formula; case; functional; remark; result
amorphous Si40C44H60 (SiC:H, [H] = 42 at.%); reaction Si-CH3 + HBr → Si-Br + CH4 of one molecule with one Si-CH3 bond, at one 1.86 Å bond picked as typical, with the attacked Si bonded to 4 C, and the leaving C to 3 H and 1 Si at angles of 107°, 113° and 114° to the bond, with the molecule beside it, before it reacts; r2SCAN+rVV10; the glass is a bond-switching model; "net atomic charge on the attacked Si (Bader) 2.75 e; atoms-in-molecules (AIM) net charge of the leaving carbon -0.78 e; Bader charge q of the Br from the incoming molecule -0.23 e; atoms-in-molecules (AIM) net charge of the transferred hydrogen 0.20 e"
phosphosilicate glass (P/Si molar ratio 0.125, simulated as Si32P4O74); reaction Si-O + H2S → Si-SH + H-O of one molecule with one Si-O bond, at one 1.62 Å bond picked for a low transition state, with the attacked Si bonded to 4 O, and the leaving O to 2 Si at an angle of 132° to the bond, in the product; r2SCAN+rVV10; the glass is a bond-switching model; "net atomic charge on the attacked Si (Bader) 3.11 e; atoms-in-molecules (AIM) net charge of the leaving oxygen -1.44 e; Bader charge q of the S from the incoming molecule -0.73 e; atoms-in-molecules (AIM) net charge of the transferred hydrogen 0.64 e"
non-crystalline Hf2Si2O5N2; reaction Si-N + HBr → Si-Br + H-N of one molecule with one Si-N bond, at one 1.78 Å bond picked for a low product and as typical, with the attacked Si bonded to 3 O and 1 N, and the leaving N to 3 Si at angles of 116° and 120° to the bond, before the molecule comes; r2SCAN+rVV10; a learned potential made the glass; "net atomic charge on the attacked Si (Bader) 3.21 e; atoms-in-molecules (AIM) net charge of the leaving nitrogen -2.30 e"
fluorinated silicate glass (SiOF) containing 7 at.% F (Si36F8O68 cell); reaction Si-O + HBr → Si-Br + H-O of one molecule with one Si-O bond, at one 1.59 Å bond picked as typical, with the attacked Si bonded to 1 F and 3 O, and the leaving O to 2 Si at an angle of 153° to the bond, in the product; r2SCAN+rVV10; "the glass is a bond-switching model; the attacked bond doesn't fully break"; "net atomic charge on the attacked Si (Bader) 3.16 e; atoms-in-molecules (AIM) net charge of the leaving oxygen -1.52 e; Bader charge q of the Br from the incoming molecule -0.67 e; atoms-in-molecules (AIM) net charge of the transferred hydrogen 0.69 e"
non-crystalline Si2N2O; reaction Si-N + CH3OH → Si-OCH3 + H-N of one molecule with one Si-N bond, at one 1.72 Å bond picked for a low transition state, with the attacked Si bonded to 1 O and 3 N, and the leaving N to 3 Si at angles of 87° and 122° to the bond, before the molecule comes; r2SCAN+rVV10; a learned potential made the glass; "net atomic charge on the attacked Si (Bader) 3.13 e; atoms-in-molecules (AIM) net charge of the leaving nitrogen -2.29 e"
amorphous SiBCN containing 8 atomic percent hydrogen (modeled as Si28B24N54C8H10); reaction Si-N + HBr → Si-Br + H-N of one molecule with one Si-N bond, at one 1.67 Å bond picked as typical, with the attacked Si bonded to 3 N and 1 C, and the leaving N to 3 Si at angles of 124° and 140° to the bond, before the molecule comes; r2SCAN+rVV10; the glass is a bond-switching model; "net atomic charge on the attacked Si (Bader) 2.98 e; atoms-in-molecules (AIM) net charge of the leaving nitrogen -2.33 e"
bond-switching model of amorphous SiO2 at normal density; reaction Si-O + HBr → Si-Br + H-O of one molecule with one Si-O bond, at one 1.63 Å bond picked for a low product, with the attacked Si bonded to 4 O, and the leaving O to 2 Si at an angle of 133° to the bond, at the transition state; r2SCAN+rVV10; the glass is a bond-switching model; "net atomic charge on the attacked Si (Bader) 3.17 e; atoms-in-molecules (AIM) net charge of the leaving oxygen -1.54 e; Bader charge q of the Br from the incoming molecule -0.63 e; atoms-in-molecules (AIM) net charge of the transferred hydrogen 0.62 e"
amorphous SiOₓ with x = 1.5 (modelled as Si44O66); reaction Si-O + NH3 → Si-NH2 + H-O of one molecule with one Si-O bond, at one 1.61 Å bond picked as typical, with the attacked Si bonded to 4 O, and the leaving O to 2 Si at an angle of 165° to the bond, before the molecule comes; r2SCAN+rVV10; the glass is a bond-switching model; "net atomic charge on the attacked Si (Bader) 3.28 e; atoms-in-molecules (AIM) net charge of the leaving oxygen -1.64 e"